| formula | space group | system | method | result |
|---|---|---|---|---|
| ZnPt2AuO6 | Cmmm | 197Au Mössbauer spectrum | DFT-r2SCAN | QS(Au) 3.57 mm/s; principal EFG component Vzz at the Au site 33.4 ×10²¹ V/m²; Au-site field-gradient asymmetry parameter 0.19 |
| SrGaTaO5 | C2/c, #15 | W-for-Ta substitution | r2SCAN with HSE06 band edges | E(0/+) - E_VBM 3.97 eV; E_CBM - E(0/+) 1.25 eV; E(-/0) - E_VBM 4.51 eV; E_CBM - E(-/0) 0.71 eV; E(2-/-) - E_VBM 5.14 eV; E_CBM - E(2-/-) 0.08 eV |